{"formula": "NaZnScCl6", "sg": "P-31c", "xc": "r2SCAN+rVV10", "conduction-band density-of-states effective mass [m_0]": 4.7, "conduction-band effective DOS at 300 K [cm⁻³]": 2.5e+20, "energy distance from the lowest conduction band to the next [eV]": 0.00, "hole effective mass [m_0]": 5.9, "hole DOS mass m_dh [m_0]": 17, "effective density of states in the valence band at 300 K [cm⁻³]": 1.8e+21}